Relaxed structures from a DFT study of Cu(dmap) adsorbed on Al/Cu-terminated θ-CuAl2(101)

They can include metastable forms and reference structures, such as a clean host or a free molecule. Learned potentials proposed many of the starting structures, and made any amorphous part.

A slab (Al48C5Cu25H12NO), relaxed in rev-vdW-DF2 with the first 30 atoms held:
92
Lattice="12.0884 0 0 -3.0221 11.6434 0 0 0 25" pbc="T T F"
Al 3.979 2.763 6
Al 10.023 2.763 6
Al 0.957 6.644 6
Al 7.001 6.644 6
Al -2.065 10.525 6
Al 3.979 10.525 6
Cu 0 1.254 6.348
Cu 6.044 1.254 6.348
Cu 3.022 5.135 6.348
Cu 9.066 5.135 6.348
Cu 0 9.016 6.348
Cu 6.044 9.016 6.348
Al 0.957 3.626 6.696
Al 7.001 3.626 6.696
Al 3.979 7.507 6.696
Al 10.023 7.507 6.696
Al 0.957 11.388 6.696
Al 7.001 11.388 6.696
Al 2.065 1.235 7.896
Al 8.11 1.235 7.896
Al -0.957 5.116 7.896
Al 5.088 5.116 7.896
Al 2.065 8.997 7.896
Al 8.11 8.997 7.896
Cu 3.022 3.607 8.244
Cu 9.066 3.607 8.244
Cu 0 7.488 8.244
Cu 6.044 7.488 8.244
Cu 3.022 11.369 8.244
Cu 9.066 11.369 8.244
Al 5.072 2.077 8.596
Al 11.126 2.087 8.589
Al 2.025 5.954 8.595
Al 8.093 5.955 8.603
Al 5.077 9.848 8.593
Al -0.965 9.854 8.595
Al 9.996 7.49 9.688
Al 0.975 3.556 9.789
Al 7.012 3.559 9.763
Al 3.984 7.451 9.764
Al 0.971 11.323 9.756
Al 7.023 11.332 9.758
Cu 3.011 2.034 10.147
Cu 9.054 2.04 10.143
Cu 6.03 5.925 10.146
Cu 3.02 9.801 10.124
Cu 9.063 9.811 10.149
Cu -0.042 5.923 10.179
Al 0.975 8.287 10.432
Al 0.992 0.477 10.489
Al 7.003 0.504 10.499
Al 4.006 4.351 10.517
Al 10.046 4.372 10.501
Al 6.983 8.287 10.487
Al 11.1 1.946 11.619
Al 2.062 5.915 11.575
Al 8.074 5.9 11.646
Al 5.036 1.987 11.668
Al 5.027 9.774 11.665
Al -1.064 9.755 11.783
Cu 3.052 0.395 12.033
Cu 9.073 0.432 12.036
Cu 6.075 4.307 12.04
Cu 8.981 8.229 12.032
Cu 0.098 4.213 12.061
Cu 3.059 8.204 12.069
Al -1.349 6.622 12.221
Al 7.705 2.514 12.343
Al 4.728 6.421 12.34
Al 1.794 10.392 12.293
Al 1.678 2.414 12.383
Al 7.695 10.314 12.36
Cu 0.639 8.213 12.879
O -0.615 5.606 13.491
C -0.686 5.605 14.911
H 10.178 3.829 14.98
H 9.25 5.349 15.047
H 1.931 6.382 15.014
N 0.437 7.894 14.982
H -1.627 7.534 15.07
H 2.529 8.039 15.22
H -0.713 9.662 15.19
H 0.217 5.082 15.278
H 1.053 9.903 15.264
C 10.169 4.849 15.39
C -0.702 7.045 15.42
C 1.718 7.349 15.485
C 0.23 9.241 15.564
H 10.147 4.782 16.489
H -0.725 7.027 16.529
H 1.68 7.227 16.585
H 0.193 9.182 16.669

A slab (Al48C5Cu25H12NO), relaxed in rev-vdW-DF2 with the first 30 atoms held:
92
Lattice="12.0884 0 0 -3.0221 11.6434 0 0 0 25" pbc="T T F"
Al 3.979 2.763 6
Al 10.023 2.763 6
Al 0.957 6.644 6
Al 7.001 6.644 6
Al -2.065 10.525 6
Al 3.979 10.525 6
Cu 0 1.254 6.348
Cu 6.044 1.254 6.348
Cu 3.022 5.135 6.348
Cu 9.066 5.135 6.348
Cu 0 9.016 6.348
Cu 6.044 9.016 6.348
Al 0.957 3.626 6.696
Al 7.001 3.626 6.696
Al 3.979 7.507 6.696
Al 10.023 7.507 6.696
Al 0.957 11.388 6.696
Al 7.001 11.388 6.696
Al 2.065 1.235 7.896
Al 8.11 1.235 7.896
Al -0.957 5.116 7.896
Al 5.088 5.116 7.896
Al 2.065 8.997 7.896
Al 8.11 8.997 7.896
Cu 3.022 3.607 8.244
Cu 9.066 3.607 8.244
Cu 0 7.488 8.244
Cu 6.044 7.488 8.244
Cu 3.022 11.369 8.244
Cu 9.066 11.369 8.244
Al 5.086 2.091 8.59
Al 11.115 2.076 8.595
Al 2.047 5.956 8.599
Al 8.062 5.95 8.605
Al -0.965 9.849 8.592
Al 5.079 9.855 8.591
Al 3.951 7.484 9.696
Al 0.967 3.558 9.761
Al 7.017 3.562 9.801
Al 10.031 7.447 9.76
Al 0.983 11.332 9.759
Al 7.016 11.323 9.758
Cu 3.012 2.043 10.144
Cu 9.054 2.033 10.146
Cu -0.018 5.921 10.142
Cu 9.071 9.808 10.127
Cu 5.995 5.928 10.202
Cu 3.025 9.807 10.153
Al 7.036 8.295 10.396
Al 0.96 0.511 10.5
Al 7.045 0.466 10.49
Al 3.995 4.376 10.491
Al 10.038 4.356 10.521
Al 0.943 8.286 10.483
Al 5.064 1.943 11.607
Al 2.012 5.897 11.645
Al 8.098 5.918 11.605
Al 11.08 1.988 11.664
Al -1.005 9.783 11.656
Al 5.001 9.725 11.777
Cu 3.034 0.438 12.035
Cu 9.097 0.389 12.037
Cu 0.026 4.303 12.036
Cu 2.938 8.223 12.031
Cu 6.136 4.218 12.083
Cu 9.134 8.205 12.052
Al 1.663 2.519 12.344
Al -1.312 6.411 12.341
Al 4.66 6.582 12.263
Al 7.796 10.348 12.295
Al 7.73 2.419 12.366
Al 1.654 10.314 12.359
Cu 6.715 8.081 12.812
O 5.152 5.432 13.531
C 5.276 5.525 14.944
H 7.41 5.781 14.891
N 6.605 7.722 14.912
H 4.523 8.174 15.012
H 8.722 7.736 15.059
H 4.416 3.566 15.226
H 6.197 3.577 15.188
H 7.95 9.334 15.21
H 5.615 9.555 15.235
H 4.381 6.051 15.329
C 6.537 6.293 15.33
C 5.309 4.124 15.542
C 7.86 8.273 15.478
C 5.469 8.492 15.469
H 6.639 6.256 16.434
H 5.329 4.164 16.641
H 7.857 8.171 16.58
H 5.415 8.364 16.567

A slab (Al48C5Cu25H12NO), relaxed in rev-vdW-DF2 with the first 30 atoms held:
92
Lattice="12.0884 0 0 -3.0221 11.6434 0 0 0 25" pbc="T T F"
Al 3.979 2.763 6
Al 10.023 2.763 6
Al 0.957 6.644 6
Al 7.001 6.644 6
Al -2.065 10.525 6
Al 3.979 10.525 6
Cu 0 1.254 6.348
Cu 6.044 1.254 6.348
Cu 3.022 5.135 6.348
Cu 9.066 5.135 6.348
Cu 0 9.016 6.348
Cu 6.044 9.016 6.348
Al 0.957 3.626 6.696
Al 7.001 3.626 6.696
Al 3.979 7.507 6.696
Al 10.023 7.507 6.696
Al 0.957 11.388 6.696
Al 7.001 11.388 6.696
Al 2.065 1.235 7.896
Al 8.11 1.235 7.896
Al -0.957 5.116 7.896
Al 5.088 5.116 7.896
Al 2.065 8.997 7.896
Al 8.11 8.997 7.896
Cu 3.022 3.607 8.244
Cu 9.066 3.607 8.244
Cu 0 7.488 8.244
Cu 6.044 7.488 8.244
Cu 3.022 11.369 8.244
Cu 9.066 11.369 8.244
Al 5.047 2.072 8.597
Al 11.113 2.072 8.602
Al 2.058 5.974 8.596
Al 8.099 5.966 8.593
Al -0.962 9.85 8.59
Al 5.072 9.84 8.597
Al 0.926 3.611 9.681
Al 7.007 3.571 9.764
Al 3.993 7.443 9.758
Al 10.046 7.451 9.757
Al 0.974 11.319 9.79
Al 7.013 11.321 9.765
Cu 9.053 2.043 10.147
Cu -0.002 5.931 10.149
Cu 6.042 5.921 10.124
Cu 3.01 9.796 10.148
Cu 9.054 9.801 10.143
Cu 2.982 2.038 10.18
Al 3.997 4.408 10.431
Al 0.977 0.49 10.5
Al 7.026 0.47 10.518
Al 10.004 4.407 10.486
Al 0.992 8.237 10.491
Al 7.002 8.268 10.5
Al 5.081 2.033 11.578
Al -0.989 9.71 11.62
Al 11.095 2.019 11.652
Al 8.049 5.895 11.663
Al 5.036 9.749 11.669
Al 1.955 5.869 11.802
Cu 9.096 0.425 12.04
Cu -0.091 4.348 12.029
Cu 3.05 8.156 12.036
Cu 9.073 8.195 12.036
Cu 3.108 0.337 12.074
Cu 6.085 4.323 12.066
Al 1.678 2.753 12.198
Al 7.75 2.539 12.338
Al 4.809 6.503 12.296
Al 7.71 10.28 12.344
Al -1.371 6.435 12.359
Al 1.679 10.182 12.375
Cu 3.671 4.315 12.882
O 2.345 1.753 13.517
H 4.813 2.258 14.846
C 2.003 1.812 14.898
H 0.904 1.682 14.999
N 3.511 3.926 14.979
H 1.437 3.881 15.101
H 5.607 3.812 15.168
H 2.63 5.83 15.3
H 4.414 5.813 15.309
H -0.764 11.352 15.26
C 2.27 3.237 15.428
C 4.727 3.199 15.401
H 3.744 0.636 15.534
C 2.653 0.658 15.65
C 3.515 5.264 15.618
H 4.699 2.991 16.488
H 2.258 3.207 16.536
H 2.411 0.717 16.722
H 3.51 5.165 16.72

A slab (Al48C5Cu25H12NO), relaxed in rev-vdW-DF2 with the first 30 atoms held:
92
Lattice="12.0884 0 0 -3.0221 11.6434 0 0 0 25" pbc="T T F"
Al 3.979 2.763 6
Al 10.023 2.763 6
Al 0.957 6.644 6
Al 7.001 6.644 6
Al -2.065 10.525 6
Al 3.979 10.525 6
Cu 0 1.254 6.348
Cu 6.044 1.254 6.348
Cu 3.022 5.135 6.348
Cu 9.066 5.135 6.348
Cu 0 9.016 6.348
Cu 6.044 9.016 6.348
Al 0.957 3.626 6.696
Al 7.001 3.626 6.696
Al 3.979 7.507 6.696
Al 10.023 7.507 6.696
Al 0.957 11.388 6.696
Al 7.001 11.388 6.696
Al 2.065 1.235 7.896
Al 8.11 1.235 7.896
Al -0.957 5.116 7.896
Al 5.088 5.116 7.896
Al 2.065 8.997 7.896
Al 8.11 8.997 7.896
Cu 3.022 3.607 8.244
Cu 9.066 3.607 8.244
Cu 0 7.488 8.244
Cu 6.044 7.488 8.244
Cu 3.022 11.369 8.244
Cu 9.066 11.369 8.244
Al 5.04 2.069 8.605
Al 11.114 2.075 8.599
Al 2.058 5.974 8.592
Al 8.102 5.968 8.592
Al 5.071 9.838 8.596
Al -0.958 9.853 8.59
Al 0.929 3.603 9.694
Al 7.009 3.566 9.758
Al 3.994 7.441 9.759
Al 10.049 7.452 9.759
Al 0.973 11.324 9.801
Al 7.011 11.321 9.761
Cu 9.049 2.04 10.141
Cu 6.049 5.927 10.127
Cu 3.01 9.795 10.147
Cu 9.057 9.805 10.144
Cu 2.973 2.046 10.202
Cu 0.004 5.926 10.153
Al 4.014 4.412 10.398
Al 0.973 0.496 10.491
Al 7.017 0.473 10.521
Al 10.009 4.405 10.483
Al 1.001 8.227 10.491
Al 7.004 8.273 10.5
Al 5.077 2.035 11.604
Al 11.079 2.017 11.645
Al -0.981 9.706 11.607
Al 8.062 5.902 11.655
Al 5.035 9.749 11.665
Al 1.978 5.839 11.784
Cu 9.093 0.421 12.036
Cu -0.088 4.344 12.031
Cu 6.115 4.323 12.05
Cu 3.052 8.149 12.037
Cu 9.078 8.201 12.035
Cu 3.115 0.337 12.086
Al 7.757 2.531 12.339
Al 1.638 2.709 12.258
Al 4.774 6.464 12.297
Al 7.708 10.282 12.344
Al -1.368 6.435 12.36
Al 1.685 10.181 12.367
Cu 3.7 4.195 12.817
O 2.128 1.557 13.524
C 2.229 1.654 14.938
H 4.367 1.866 14.904
N 3.602 3.823 14.919
H 1.534 4.327 15.04
H 5.72 3.782 15.05
H 4.992 5.399 15.209
H 0.078 11.33 15.204
H -1.703 11.362 15.218
H 1.341 2.203 15.307
C 3.502 2.397 15.337
H 2.662 5.681 15.253
C 2.221 0.257 15.543
C 4.877 4.341 15.476
C 2.492 4.622 15.487
H 3.595 2.357 16.441
H 2.226 0.301 16.642
H 4.878 4.238 16.578
H 2.445 4.494 16.586

A slab (Al48C5Cu25H12NO), relaxed in rev-vdW-DF2 with the first 30 atoms held:
92
Lattice="12.0884 0 0 -3.0221 11.6434 0 0 0 25" pbc="T T F"
Al 3.979 2.763 6
Al 10.023 2.763 6
Al 0.957 6.644 6
Al 7.001 6.644 6
Al -2.065 10.525 6
Al 3.979 10.525 6
Cu 0 1.254 6.348
Cu 6.044 1.254 6.348
Cu 3.022 5.135 6.348
Cu 9.066 5.135 6.348
Cu 0 9.016 6.348
Cu 6.044 9.016 6.348
Al 0.957 3.626 6.696
Al 7.001 3.626 6.696
Al 3.979 7.507 6.696
Al 10.023 7.507 6.696
Al 0.957 11.388 6.696
Al 7.001 11.388 6.696
Al 2.065 1.235 7.896
Al 8.11 1.235 7.896
Al -0.957 5.116 7.896
Al 5.088 5.116 7.896
Al 2.065 8.997 7.896
Al 8.11 8.997 7.896
Cu 3.022 3.607 8.244
Cu 9.066 3.607 8.244
Cu 0 7.488 8.244
Cu 6.044 7.488 8.244
Cu 3.022 11.369 8.244
Cu 9.066 11.369 8.244
Al 5.065 2.082 8.589
Al 11.121 2.091 8.591
Al 2.039 5.954 8.59
Al 8.104 5.972 8.605
Al -0.986 9.842 8.583
Al 5.07 9.828 8.609
Al 7.016 3.566 9.749
Al 3.967 7.438 9.735
Al 6.979 11.363 9.703
Al 0.973 3.564 9.767
Al 10.049 7.454 9.795
Al 0.974 11.322 9.757
Cu 3.004 2.032 10.146
Cu 9.052 2.053 10.14
Cu -0.018 5.909 10.15
Cu 6.025 5.914 10.128
Cu 3.03 9.804 10.164
Cu 9.049 9.827 10.181
Al 7.076 8.3 10.395
Al 0.944 0.507 10.51
Al 7.005 0.509 10.505
Al 3.973 4.358 10.492
Al 10.032 4.37 10.513
Al 0.988 8.233 10.492
Al -0.947 9.774 11.552
Al 5.032 1.985 11.663
Al 11.044 1.979 11.719
Al 1.986 5.868 11.672
Al 8.058 5.864 11.67
Al 5.081 9.79 11.708
Cu 3.046 0.424 12.039
Cu 9.024 0.468 12.04
Cu 0.023 4.266 12.043
Cu 6.049 4.293 12.012
Cu 3.025 8.195 12.037
Cu 9.134 8.135 12.08
Al 7.7 2.542 12.349
Al 4.598 6.346 12.268
Al 7.87 10.648 12.252
Al 1.665 2.495 12.352
Al -1.332 6.329 12.374
Al 1.679 10.294 12.353
Cu 6.568 7.909 12.729
O 8.728 9.796 13.545
N 6.72 7.936 14.855
H 7.215 5.876 14.97
H 8.787 7.595 14.978
C 8.559 9.723 14.958
H 5.797 9.851 14.984
H 5.472 6.232 15.053
H 4.688 8.465 15.072
H -1.448 9.252 15.335
H 7.828 10.495 15.267
H -1.819 10.994 15.305
C 6.466 6.571 15.373
C 8.063 8.338 15.356
C 5.672 8.838 15.387
C -2.191 10.011 15.628
H 6.515 6.567 16.478
H 8.052 8.275 16.463
H 5.717 8.872 16.492
H -2.285 10.012 16.724
